DFT results

[PBEsol on rescaled r2SCAN geometries] MoSi₂ (I4/mmm), interstitial B diffusion (remark: not checked against measurements): migration energy Em along [001] excluding zero-point energy = 2.19 eV, Em along [001] (incl. r2SCAN ZPE) = 2.16 eV
[HSE] ordered Hf₀.₅Zr₀.₅O₂ (Pc), La–Y complex (LaHf–YHf), chemically ordered alloy, most stable configuration at every charge state (remark: not checked against measurements): change in defect formation energy at -1.5% volumetric strain under hydrostatic deformation, charge state 0 = 410 meV, change in defect formation energy at +1.5% volumetric strain under hydrostatic deformation, charge state 0 = -400 meV, formation energy at -2% (001) biaxial strain relative to the unstrained crystal, q = 0 = 665 meV, formation energy at +2% (001) biaxial strain relative to the unstrained crystal, q = 0 = -627 meV, change in defect formation energy at -1% strain under uniaxial stress along [100], charge state 0 = 127 meV, change in defect formation energy at +1% strain under uniaxial stress along [100], charge state 0 = -125 meV
[LAK with a full core hole on r2SCAN geometries] amorphous InGaZnO₄, O atom (neighbours Ga at 1.85 Å (which has 4 O), Zn at 1.91 Å (4 O), In at 2.16 Å (5 O); 1.68 Å from the defect) at an O vacancy (charge +2; the missing O was bonded to 1 In, 1 Ga and 2 Zn; nearest metals Zn at 1.9 Å, Ga at 2.0 Å, Zn at 2.4 Å, In at 2.5 Å and Ga at 3.2 Å), convolved with a 1 eV broadening function, energies calibrated on the observed peak of ZnO (remark: not checked against measurements; a learned potential made the glass): oxygen K-edge photoabsorption cross section at peak 1 of 3 = 1.21 Mb, maximum cross-section σ_max of O K-edge absorption peak 2 of 3 = 0.62 Mb, maximum cross-section of the 3rd of 3 peaks in the O K-edge absorption spectrum = 0.51 Mb
[r²SCAN] a-In-Zn-O (cation ratio In:Zn = 1:2), In atom (bonded to 6 O; to 5 O without the defect; 3.86 Å from the defect) at interstitial H (charge -1; as a hydroxyl; nearest metals Zn at 2.5 Å, Zn at 2.5 Å, In at 2.7 Å, In at 2.9 Å and Zn at 3.0 Å) (remark: not checked against measurements; a learned potential made the glass; it may ionize in a larger cell; metals trap two of the electrons, and in HSE06 such forms are almost never as stable as charge +1; includes a lasting rearrangement of the glass; without the cell's charged background, about 0.2 eV higher per unit of positive charge; with the core hole its sign may differ): In 1s binding energy shift without final-state effects, relative to the In average in the defect-free film = 0.07 eV, initial-state In 1s core-level binding energy shift relative to the same atom in the defect-free structure = -0.16 eV